Computed values

Within DFT (r2SCAN), Cu₂Sc (space group I4/mmm, No. 139) is found to have a N(E) within ~0.2 eV of E_F of 0.354 states/eV per atom and a mean Fermi velocity ⟨v_F⟩ of 5.331 10⁵ m/s. AuLaGe (space group P6₃mc, No. 186) (+0.75% biaxial strain parallel to (0001)) was studied in DFT (r2SCAN) (remark: doubtful), where its N(E) within ~0.2 eV of E_F equals 0.151 states/eV per atom. Within DFT-PBEsol, rhombohedral Sb (remark: doubtful) is found to have a N(E) within ~0.2 eV of E_F of 0.082 states/eV per atom and a (ρλ)_c of 87.53 10⁻¹⁶ Ω m². Within DFT-PBEsol, L12 Ni₃Ge (remark: doubtful) is found to have a N(E) within ~0.2 eV of E_F of 0.476 states/eV per atom.